Calculated properties

According to r²SCAN, vanadium dioxide fluoride (space group P1) has an effective mass of electrons in the [011] direction of 0.72 mₑ and a CB effective mass me* at 17° from the a* direction of 4.1 mₑ.
According to r²SCAN, LiGdS2 (space group I41/amd) has an electron eff. mass (ab plane) of 0.83 mₑ and an electron mass parallel to the c-axis of 0.61 mₑ.
At the r²SCAN+U level, Ca2FeSbO6 (space group I4/m) shows an electron eff. mass (ab plane) of 1.4 mₑ and an electron mass parallel to the c-axis of 3.8 mₑ.
At the r²SCAN level, Ti2Pt2SnSi (space group Pm) shows an effective mass mn* for electrons 6° away from [101] of 0.70 mₑ, an electron effective mass along the b axis of 0.81 mₑ and an effective mass mn* for electrons 6° away from [10−1] of 0.85 mₑ.